{"compound": "TiSiC2", "space_group": "P3m1", "system": "(0001)-plane biaxial strain: -1%", "method": "PBE0", "calculated direct band gap [eV]": 2.327}
{"compound": "Hg", "space_group": "P6/mmm", "method": "PBE", "remark": "without LO-TO splitting", "maximum zone-center phonon frequency (no LO-TO splitting) [cm^-1]": 50}